Compound  Space group  Functional  Remark  Density of states within about 0.2 eV of the Fermi level [states/eV per atom]
Y2MoNbSi2  P-4m2  r²SCAN+D3(BJ)-ATM  doubtful: the cells may be in different spin or electronic states, so their differences needn't come from the stated change  0.416
ZrNiSi2  P4/nmm  OFR2  -  0.624